Compound	Case	Method	Remark	Result
OH-terminated amorphous HfO2 (6.7 OH nm⁻²)	reaction Hf(NEtMe)4 → HfC12H32N4(H)* (in which the surface's O-H bond parts, with what it took from the surface in brackets; Hf(NEtMe)4 = tetrakis(ethylmethylamido)hafnium) at a full inhibitor layer of bis(dimethylamino)dimethylsilane (bound by SiMe2(NMe2)2 + H* → SiC4H12N* + C2H7N; 1.7 per nm²), less one molecule per cell,, 1.19 nm² supercell, gas pressure 10 Pa	transition-state theory on r2SCAN+rVV10	not checked against measurements; a product has no bond to the surface, and might desorb; crowded by its periodic images; one patch of a glass that a learned potential made; the product can fall back, so it assumes a further step that takes 1 s; with estimated vibrations	common logarithm of the net per-site reaction rate in s⁻¹ at 150 °C, competition from other reactions ignored -2.3; common logarithm of the net per-site reaction rate in s⁻¹ at 250 °C, competition from other reactions ignored -5.0; common logarithm of the net per-site reaction rate in s⁻¹ at 350 °C, competition from other reactions ignored -7.1
bare Cu(111)	reaction Ru(tmm)(CO)3 → Ru(tmm)(CO)2* + CO* (Ru(tmm)(CO)3 = tricarbonyl(trimethylenemethane)ruthenium) at a full inhibitor layer of benzenethiol (bound by PhSH → C6H5S* + ½ H2; 5.4 per nm²), 1.48 nm² cell, gas at 10 Pa	transition-state theory on r2SCAN+rVV10	not checked against measurements; a surface atom is drawn up, over an unknown barrier; from a constrained structure, not a true saddle; the final products' energy is unknown; with estimated vibrations	common logarithm of the net per-site reaction rate in s⁻¹ at 150 °C, competition from other reactions ignored -35.1; common logarithm of the net per-site reaction rate in s⁻¹ at 250 °C, competition from other reactions ignored -28.6; common logarithm of the net per-site reaction rate in s⁻¹ at 350 °C, competition from other reactions ignored -24.1
TiN(111) with 1 ML of O in the next N positions and H on 1/3 of the O, holding the O-MoF5* left by O-H* + MoF6 → O-MoF5* + HF	reaction MoF5* + H2 → MoHF4* + HF, 0.93 nm² supercell, gas pressure 10 Pa	transition-state theory on r2SCAN+rVV10	not checked against measurements	common logarithm of the net per-site reaction rate in s⁻¹ at 150 °C, competition from other reactions ignored -14.8; common logarithm of the net per-site reaction rate in s⁻¹ at 250 °C, competition from other reactions ignored -11.5; common logarithm of the net per-site reaction rate in s⁻¹ at 350 °C, competition from other reactions ignored -9.3; common logarithm of the net per-site reaction rate in s⁻¹ at 450 °C, competition from other reactions ignored -7.7
bare Ru(0001)	reaction Al(iBu)3 → Al(iBu)2* + iBu* (Al(iBu)3 = triisobutylaluminium) at a full inhibitor layer of aniline (bound by aniline → C6H6N* + ½ H2; 1.9 per nm²), 1.57 nm² cell, gas at 10 Pa	transition-state theory on optB88-vdW//r2SCAN+rVV10	not checked against measurements; an unconfirmed saddle; the product can fall back, so it assumes a further step that takes 1 s; with estimated vibrations	common logarithm of the net per-site reaction rate in s⁻¹ at 150 °C, competition from other reactions ignored -11.9; common logarithm of the net per-site reaction rate in s⁻¹ at 250 °C, competition from other reactions ignored -9.6; common logarithm of the net per-site reaction rate in s⁻¹ at 350 °C, competition from other reactions ignored -8.1
methyl-terminated amorphous SiO2 with residual OH (2.8 Si-CH3 and 1.4 OH per nm²), a model of SiOCH	reaction O-H* + AlHMe2 → O-AlMe2* + H2 (AlHMe2 = hydridodimethylaluminium) at a full inhibitor layer of (dimethylamino)trimethylsilane (bound by SiMe3(NMe2) + H* → SiC3H9* + C2H7N; 0.7 per nm²), 1.45 nm² supercell, gas pressure 10 Pa	transition-state theory on optB88-vdW//r2SCAN+rVV10	not checked against measurements; one patch of a glass that a learned potential made; the slab may have a lower form; with estimated vibrations	common logarithm of the net per-site reaction rate in s⁻¹ at 150 °C, competition from other reactions ignored -5.5; common logarithm of the net per-site reaction rate in s⁻¹ at 250 °C, competition from other reactions ignored -4.8; common logarithm of the net per-site reaction rate in s⁻¹ at 350 °C, competition from other reactions ignored -4.2
clean W(110)	reaction [C4H9S]* + AlMe2(OiPr) → Me* + [C4H9S]AlMe(OiPr) (AlMe2(OiPr) = isopropoxodimethylaluminium) at a full inhibitor layer of butanethiol (bound by BuSH → C4H9S* + ½ H2; 6.1 per nm²), less one molecule per cell,, 1.48 nm² supercell, gas pressure 10 Pa	transition-state theory on optB88-vdW//r2SCAN+rVV10	not checked against measurements; from a constrained structure, not a true saddle; the reference layer relaxed to a lower form; with estimated vibrations	common logarithm of the net per-site reaction rate in s⁻¹ at 150 °C, competition from other reactions ignored -15.9; common logarithm of the net per-site reaction rate in s⁻¹ at 250 °C, competition from other reactions ignored -11.9; common logarithm of the net per-site reaction rate in s⁻¹ at 350 °C, competition from other reactions ignored -9.2